Calculated properties

[PBEsol] ilmenite-type LN, (0001) slab, 9.4 Å thick film: specific surface energy = 0.3 J m-2
[PBEsol] zinc gallium sulfide (ZnGa2S4) (space group #121), (101) slab, 4.6 Å thick film: specific surface energy = 0.6 J m-2
[WC] InSn (space group #12), (010) slab, 6.8 Å thick film (remark: doubtful: it includes the strain energy of another functional's geometry): specific surface energy = 0.4 J m-2
[PET-OMAD-S (machine-learned potential)] B1 cadmium(II) sulfide, (110) slab, 9.5 Å thick film: specific surface energy = 0.7 J m-2
[PBEsol] ordered Mg0.75Zn0.25O (space group #12), (010) slab, 6.0 Å thick film: specific surface energy = 2.0 J m-2
[MACE-MPA-0 (machine-learned potential)] lutetium scandium oxide (LuScO3) (space group #156), (11-20) slab, 6.9 Å thick film: specific surface energy = 1.3 J m-2
[LDA] purple plague (AuAl2) (space group Fm-3m), (111) surface, 3.5 Å film: specific surface energy = 1.1 J m-2
[optB88-vdW] WGeSi (space group I4mm), (100) surface, 6.5 Å film (remark: doubtful: it includes the strain energy of another functional's geometry): specific surface energy = 2.3 J m-2
[PBEsol] AuCu3-type ScIn3 (space group #221), (111) slab, 5.1 Å thick film: specific surface energy = 0.8 J m-2
[PBEsol] TiNbAlC (space group #164), (10-10) slab, 13.3 Å thick film: specific surface energy = 3.0 J m-2
[PBE] RbAgHfTe3 (space group #11), (010) slab, 8.3 Å thick film (remark: doubtful: it includes the strain energy of another functional's geometry): specific surface energy = 0.2 J m-2
[PBE] rutile chromium(IV) oxide, (100) slab, 8.8 Å thick film (remark: doubtful: it includes the strain energy of another functional's geometry): specific surface energy = 1.0 J m-2